First-principles data

* marcasite-type nickel diselenide (space group Pnnm): LDA (remark: without LO-TO splitting) highest-frequency Γ mode without LO–TO splitting 230 cm^-1
* ordered PbSi0.25Ge0.75 (space group P3m1): r²SCAN (remark: without LO-TO splitting) highest-frequency Γ mode without LO–TO splitting 332 cm^-1
* BaAl2Zn2 (space group I4/mmm): HSE (remark: without LO-TO splitting) highest-frequency Γ mode without LO–TO splitting 215 cm^-1
* Sc2S2Te (space group Immm), +1.5% biaxial strain in the (100) plane: r²SCAN (remark: without LO-TO splitting) highest-frequency Γ mode without LO–TO splitting 306 cm^-1
* MgAu2Se4 (space group I41/a): MACE-MPA-0 (machine-learned potential) (remark: without LO-TO splitting) highest-frequency Γ mode without LO–TO splitting 206 cm^-1
* MgHg3S4 (space group I-42m): HSE (remark: without LO-TO splitting) highest-frequency Γ mode without LO–TO splitting 333 cm^-1
* CaFeS2O8 (space group C2/m): MACE-MPA-0 (machine-learned potential) (remark: without LO-TO splitting) highest-frequency Γ mode without LO–TO splitting 1141 cm^-1
* Cu2AlBS4 (space group I-4), -0.8% biaxial strain in the (001) plane: SevenNet-0 (machine-learned potential) (remark: without LO-TO splitting) highest-frequency Γ mode without LO–TO splitting 552 cm^-1
* SnCl3 (space group C2/m), at 2 GPa: HSE06+D3 (remark: doubtful: the cells may differ in a second way, such as a distortion that only some of them made, so their differences needn't come from the stated change; without LO-TO splitting) highest-frequency Γ mode without LO–TO splitting 391 cm^-1
* ZnAl (space group R-3m): GGA-PBEsol (remark: without LO-TO splitting) highest-frequency Γ mode without LO–TO splitting 283 cm^-1
* Mn2CoGe (space group F-43m), -1% biaxial strain in the (001) plane: GGA-PBEsol (remark: without LO-TO splitting) highest-frequency Γ mode without LO–TO splitting 274 cm^-1
* Ta3Mo3Sb2 (space group R32): PET-OMat-S (machine-learned potential) (remark: without LO-TO splitting) highest-frequency Γ mode without LO–TO splitting 241 cm^-1
* MgScSn2 (space group P4/mmm): MACE-MPA-0 (machine-learned potential) (remark: without LO-TO splitting) highest-frequency Γ mode without LO–TO splitting 220 cm^-1
* Cs2HOCl (space group P21/m): GGA-PBEsol (remark: without LO-TO splitting) highest-frequency Γ mode without LO–TO splitting 3648 cm^-1
* KBrCl2 (space group R-3m): HSE (remark: without LO-TO splitting) highest-frequency Γ mode without LO–TO splitting 283 cm^-1
* V2CAl (space group R-3m): HSE (remark: without LO-TO splitting) highest-frequency Γ mode without LO–TO splitting 732 cm^-1